Computed values

With ωB97M-V/SMD//B3LYP-D4 with no outer waters, we obtain for the water-solvated [In(C4H4O6)(OH)(H2O)4] complex (octahedral, singlet, ligand bound by 1 carboxyl O, protonated at alcohol O ×2; ligand, in any protonation state: L-tartrate) an intrinsic atomic orbital charge on In of 1.61 e, an intrinsic atomic orbital charge on the L-tartrate ligand of -1.45 e, an intrinsic atomic orbital charge on the hydroxide ligand of -0.61 e, a mean intrinsic atomic orbital charge per water ligand of 0.11 e and an intrinsic atomic orbital charge on the most positive H of 0.438 e.
Calculations on [InBr2(H2O)4]⁺ dissolved in water (singlet octahedral complex) with ωB97M-V/SMD//B3LYP-D4 with no outer waters yield an intrinsic atomic orbital charge on In of 1.28 e, a mean intrinsic atomic orbital charge per Br ligand of -0.47 e, a mean intrinsic atomic orbital charge per water ligand of 0.17 e and an intrinsic atomic orbital charge on the most positive H of 0.441 e.